Compound, Symmetry, Method, Result
RbAgIrF6, C2, r2SCAN shifted to the HSE06 gap, refractive index at 589 nm at 6° to the c axis 1.57; 589 nm index of refraction with vibration direction approximately normal to (100) 1.81; refractive index along the b axis at 589 nm 2.06
Sr2CaTi3O9, Pm, r2SCAN shifted to the HSE06 gap, static index of refraction (electronic only) 2.21; ε_inf 4.86; n(589 nm) 2.29; long-wavelength refractive-index anisotropy 0.023; optical birefringence at 589 nm 0.027; constringence 20
Cr2GaC, R-3m, r2SCAN, average interband ε₂ between 800 and 2500 nm 34
Li2TlI2Br, P-4m2, r2SCAN shifted to the HSE06 gap + spin-orbit coupling, static index of refraction (electronic only) 2.07; ε_inf 4.28; n(589 nm) 2.17; long-wavelength refractive-index anisotropy 0.018; optical birefringence at 589 nm 0.026; constringence 14
Sr2NpTiO6, C2/m, r2SCAN, effective mass of electrons 2.50 m_e
HfCo2SiB, I4mm, r2SCAN, modulus of the boron nuclear quadrupole coupling e²Qq/h 0.302 MHz; max. NQR freq. (B) 0.151 MHz
ThMgAsN, R-3m, r2SCAN, Th-site V_zz 3.44 ×10²¹ V/m²; electric field gradient asymmetry η at the thorium nucleus 0.00; modulus of the thorium nuclear quadrupole coupling e²Qq/h 259 MHz; max. NQR freq. (Th) 77.6 MHz; Mg-site V_zz 0.94 ×10²¹ V/m²; electric field gradient asymmetry η at the magnesium nucleus 0.00
Mg3PtCu2, P-3m1, r2SCAN, mean atomic volume 15.3 Å³ per atom
La3Pt2Sn7, Cmmm, r2SCAN, ⟨q_Bader⟩(La) 1.47 e; ⟨q_Bader⟩(Pt) -1.43 e; ⟨q_Bader⟩(Sn) -0.22 e
ZrTaZn6, P4/mmm, r2SCAN, interband ε_2 at 0.5 eV 35; interband ε_2 at 0.75 eV 22; interband ε_2 at 1 eV 22; interband ε_2 at 1.25 eV 23; interband ε_2 at 1.5 eV 19; interband ε_2 at 2 eV 11
SrZnOS, P212121, r2SCAN, electron effective mass m_e* along the b direction 0.28 m_e; electron effective mass along c 0.31 m_e; electron mass parallel to the a-axis 0.33 m_e
Pt2ZnIn, I4/mmm, r2SCAN, mean atomic volume 15.9 Å³ per atom